Computed values

Formula & Case & Theory & Remark & Result \\
\hline
ferroelectric o-phase (Pca21) Hf0.5Zr0.5O2 (001) layer between two grounded O-terminated RuO2 (100) contacts & 8 cation planes thick, ordered alloy, rutile RuO2 strained to fit the film, abrupt single-domain model, polarization counted from cubic fluorite, planes counted from the interface that the polarization points away from & r2SCAN+rVV10 & not checked against measurements; the film became distorted at an interface & average cation Bader charge in cation layer 1 2.65 e; average cation Bader charge in cation layer 2 2.67 e; average cation Bader charge in cation layer 3 2.67 e; average cation Bader charge in cation layer 4 2.67 e; average cation Bader charge in cation layer 5 2.67 e; average cation Bader charge in cation layer 6 2.67 e \\
tetragonal (P4mm) KNbO3(001) sandwiched between short-circuited Ir(001) electrodes & 17 cation planes thick, ending in KO, fcc Ir strained to fit the film, abrupt single-domain model, planes counted from the interface that the polarization points away from & r2SCAN+rVV10 & not checked against measurements & average cation Bader charge in cation layer 1 0.78 e; average cation Bader charge in cation layer 2 2.82 e; average cation Bader charge in cation layer 3 0.83 e; average cation Bader charge in cation layer 4 2.86 e; average cation Bader charge in cation layer 5 0.83 e; average cation Bader charge in cation layer 6 2.86 e \\
short-circuited CoSi2(001)/Hf0.5Zr0.5O2(001)/CoSi2(001) capacitor with a ferroelectric Pca2_1 film and Co-terminated electrodes & 8 cation planes thick, ordered alloy, fluorite-type CoSi2 strained to fit the film, abrupt single-domain model, polarization counted from cubic fluorite, polarized from bottom to top, with one O moved from the film's outermost layer into the electrode at the top interface, one per 53 Å², neutral cell, planes counted from the interface that the polarization points away from & r2SCAN+rVV10 & not checked against measurements; the electrode is strained by up to 5.1% & average cation Bader charge in cation layer 1 2.61 e; average cation Bader charge in cation layer 2 2.67 e; average cation Bader charge in cation layer 3 2.67 e; average cation Bader charge in cation layer 4 2.67 e; average cation Bader charge in cation layer 5 2.67 e; average cation Bader charge in cation layer 6 2.67 e \\
a shorted capacitor of tetragonal (P4mm) PbTiO3 (001) between Pt(001) electrodes & 17 cation planes thick, ending in PbO, fcc Pt strained to fit the film, single domain, with Ba in place of all the outermost cations at its top interface, polarized away from the top interface, planes counted from the interface that the polarization points away from & r2SCAN+rVV10 & not checked against measurements; an interface reacted & average cation Bader charge in cation layer 1 1.54 e; average cation Bader charge in cation layer 2 2.25 e; average cation Bader charge in cation layer 3 1.43 e; average cation Bader charge in cation layer 4 2.29 e; average cation Bader charge in cation layer 5 1.43 e; average cation Bader charge in cation layer 6 2.29 e \\
ferroelectric o-phase (Pca21) HfO2 (111) layer between two grounded N-terminated WN (0001) contacts & 6 cation monolayers, NiAs-structured WN epitaxially strained to the film, atomically sharp interfaces, single domain, P measured from cubic fluorite, layers counted from the interface P points away from & r2SCAN+rVV10 & not checked against measurements; the electrode is strained by up to 5.0%; an electrode reconstructed & average cation Bader charge in cation layer 1 2.64 e; average cation Bader charge in cation layer 2 2.66 e; average cation Bader charge in cation layer 3 2.66 e; average cation Bader charge in cation layer 4 2.66 e; average cation Bader charge in cation layer 5 2.66 e; average cation Bader charge in cation layer 6 2.62 e \\
Ru(0001)/w-AlN(0001)/Ru(0001) junction in short circuit & 8 cation planes thick, hcp Ru strained to fit the film, abrupt single-domain model, planes counted from the interface that the polarization points away from & r2SCAN+rVV10 & not checked against measurements & average cation Bader charge in cation layer 1 2.39 e; average cation Bader charge in cation layer 2 2.40 e; average cation Bader charge in cation layer 3 2.40 e; average cation Bader charge in cation layer 4 2.40 e; average cation Bader charge in cation layer 5 2.40 e; average cation Bader charge in cation layer 6 2.40 e \\
orthorhombic (Pca2_1) Hf0.5Zr0.5O2(111) ferroelectric capacitor with Ru(0001) electrodes at zero bias & 6 cation planes thick, ordered alloy, hcp Ru strained to fit the film, abrupt single-domain model, polarization counted from cubic fluorite, polarized from bottom to top, with one O vacancy just above cation plane 4 from the bottom (by its place in the cubic fluorite), on a site that is fourfold in the bulk, one per 45 Å², neutral cell, planes counted from the interface that the polarization points away from & r2SCAN+rVV10 & not checked against measurements & average cation Bader charge in cation layer 1 2.57 e; average cation Bader charge in cation layer 2 2.67 e; average cation Bader charge in cation layer 3 2.67 e; average cation Bader charge in cation layer 4 2.46 e; average cation Bader charge in cation layer 5 2.61 e; average cation Bader charge in cation layer 6 2.51 e \\
a shorted capacitor of polar (Pca21) Hf0.5Zr0.5O2 (001) between W(110) electrodes & 8 cation planes thick, ordered alloy, bcc W strained to fit the film, abrupt single-domain model, polarization counted from cubic fluorite, with 1/2 O added and 1/2 H added for each outermost cation at its top interface, polarized away from the top interface, planes counted from the interface that the polarization points away from & r2SCAN+rVV10 & not checked against measurements & average cation Bader charge in cation layer 1 2.62 e; average cation Bader charge in cation layer 2 2.67 e; average cation Bader charge in cation layer 3 2.67 e; average cation Bader charge in cation layer 4 2.67 e; average cation Bader charge in cation layer 5 2.67 e; average cation Bader charge in cation layer 6 2.67 e \\
shorted Hf0.5Zr0.5O2 FeCAP (Pca21 phase, (001) orientation) with RhAl(110) on both sides & 8 cation planes thick, ordered alloy, CsCl-type RhAl strained to fit the film, abrupt single-domain model, polarization counted from cubic fluorite, polarized from bottom to top, with one O moved from the film's outermost layer into the electrode at the bottom interface, one per 79 Å², neutral cell, planes counted from the interface that the polarization points away from & r2SCAN+rVV10 & not checked against measurements; an electrode reconstructed & average cation Bader charge in cation layer 1 2.48 e; average cation Bader charge in cation layer 2 2.67 e; average cation Bader charge in cation layer 3 2.67 e; average cation Bader charge in cation layer 4 2.67 e; average cation Bader charge in cation layer 5 2.67 e; average cation Bader charge in cation layer 6 2.67 e \\
a shorted capacitor of tetragonal (P4mm) PbZr0.5Ti0.5O3 (001) between VO2-ended SrVO3(001) electrodes & 17 cation planes thick, ending in PbO, ordered alloy, cubic perovskite SrVO3 strained to fit the film, abrupt single-domain model, planes counted from the interface that the polarization points away from & r2SCAN+rVV10 & not checked against measurements & average cation Bader charge in cation layer 1 1.45 e; average cation Bader charge in cation layer 2 2.46 e; average cation Bader charge in cation layer 3 1.40 e; average cation Bader charge in cation layer 4 2.46 e; average cation Bader charge in cation layer 5 1.40 e; average cation Bader charge in cation layer 6 2.46 e \\
short-circuited Pd(110)/wurtzite AlN(0001)/Pd(110) capacitor & monodomain ferroelectric 8 cation layers thick, fcc Pd strained to be commensurate with it, sharp interfaces, layers indexed from the interface where P points into the film & r2SCAN+rVV10 & not checked against measurements & average cation Bader charge in cation layer 1 2.39 e; average cation Bader charge in cation layer 2 2.40 e; average cation Bader charge in cation layer 3 2.40 e; average cation Bader charge in cation layer 4 2.40 e; average cation Bader charge in cation layer 5 2.40 e; average cation Bader charge in cation layer 6 2.40 e \\
tetragonal (P4mm) BaTiO3(001) sandwiched between short-circuited Ir(001) electrodes & 17 cation planes thick, ending in TiO2, fcc Ir strained to fit the film, abrupt single-domain model, planes counted from the interface that the polarization points away from & r2SCAN+rVV10 & not checked against measurements & average cation Bader charge in cation layer 1 2.12 e; average cation Bader charge in cation layer 2 1.57 e; average cation Bader charge in cation layer 3 2.30 e; average cation Bader charge in cation layer 4 1.56 e; average cation Bader charge in cation layer 5 2.30 e; average cation Bader charge in cation layer 6 1.56 e \\
(001)-oriented ferroelectric KNbO3 film (P4mm) sandwiched between short-circuited VN(001) electrodes & 17 cation planes thick, ending in NbO2, rock-salt VN strained to fit the film, abrupt single-domain model, planes counted from the interface that the polarization points away from & r2SCAN+rVV10 & not checked against measurements & average cation Bader charge in cation layer 1 2.71 e; average cation Bader charge in cation layer 2 0.84 e; average cation Bader charge in cation layer 3 2.81 e; average cation Bader charge in cation layer 4 0.83 e; average cation Bader charge in cation layer 5 2.83 e; average cation Bader charge in cation layer 6 0.83 e \\
shorted ZrO2 FeCAP (Pca21 phase, (001) orientation) with WSi2(110) on both sides & 8 cation planes thick, tetragonal WSi2 strained to fit the film, abrupt single-domain model, polarization counted from cubic fluorite, planes counted from the interface that the polarization points away from & r2SCAN+rVV10 & not checked against measurements; the electrode is strained by up to 7.2% & average cation Bader charge in cation layer 1 2.59 e; average cation Bader charge in cation layer 2 2.68 e; average cation Bader charge in cation layer 3 2.68 e; average cation Bader charge in cation layer 4 2.68 e; average cation Bader charge in cation layer 5 2.68 e; average cation Bader charge in cation layer 6 2.68 e \\
shorted Hf0.5Zr0.5O2 FeCAP (Pca21 phase, (001) orientation) with CoAl(110) on both sides & 8 cation planes thick, ordered alloy, CsCl-type CoAl strained to fit the film, abrupt single-domain model, polarization counted from cubic fluorite, planes counted from the interface that the polarization points away from & r2SCAN+rVV10 & not checked against measurements; the electrode is strained by up to 6.9% & average cation Bader charge in cation layer 1 2.54 e; average cation Bader charge in cation layer 2 2.67 e; average cation Bader charge in cation layer 3 2.67 e; average cation Bader charge in cation layer 4 2.67 e; average cation Bader charge in cation layer 5 2.67 e; average cation Bader charge in cation layer 6 2.67 e \\
tetragonal PbTiO3(001) film (space group P4mm) between two short-circuited SrO-terminated SrVO3(001) electrodes & 17 cation planes thick, ending in TiO2, cubic perovskite SrVO3 strained to fit the film, abrupt single-domain model, planes counted from the interface that the polarization points away from & r2SCAN+rVV10 & not checked against measurements & average cation Bader charge in cation layer 1 2.30 e; average cation Bader charge in cation layer 2 1.43 e; average cation Bader charge in cation layer 3 2.31 e; average cation Bader charge in cation layer 4 1.43 e; average cation Bader charge in cation layer 5 2.31 e; average cation Bader charge in cation layer 6 1.44 e \\
a shorted capacitor of monoclinic (P21/c) Hf0.5Zr0.5O2 (001) between Mo(110) electrodes & 8 cation planes thick, ordered alloy, clamped to the polar phase's lattice, twofold axis a along the polar phase's long axis, bcc Mo strained to fit the film, abrupt single-domain model, planes counted from an interface, mean of both sides & r2SCAN+rVV10 & not checked against measurements & average cation Bader charge in cation layer 1 2.40 e; average cation Bader charge in cation layer 2 2.66 e; average cation Bader charge in cation layer 3 2.66 e; average cation Bader charge in cation layer 4 2.66 e \\
orthorhombic (Pca2_1) HfO2(001) ferroelectric capacitor with Re(0001) electrodes at zero bias & 8 cation planes thick, hcp Re strained to fit the film, abrupt single-domain model, polarization counted from cubic fluorite, planes counted from the interface that the polarization points away from & r2SCAN+rVV10 & not checked against measurements; the electrode is strained by up to 5.3% & average cation Bader charge in cation layer 1 2.48 e; average cation Bader charge in cation layer 2 2.65 e; average cation Bader charge in cation layer 3 2.65 e; average cation Bader charge in cation layer 4 2.65 e; average cation Bader charge in cation layer 5 2.65 e; average cation Bader charge in cation layer 6 2.66 e \\
a shorted capacitor of polar (Pca21) ZrO2 (001) between Ta-ended TaC(111) electrodes & 8 cation planes thick, rock-salt TaC strained to fit the film, abrupt single-domain model, polarization counted from cubic fluorite, planes counted from the interface that the polarization points away from & r2SCAN+rVV10 & not checked against measurements & average cation Bader charge in cation layer 1 2.36 e; average cation Bader charge in cation layer 2 2.67 e; average cation Bader charge in cation layer 3 2.68 e; average cation Bader charge in cation layer 4 2.68 e; average cation Bader charge in cation layer 5 2.68 e; average cation Bader charge in cation layer 6 2.68 e \\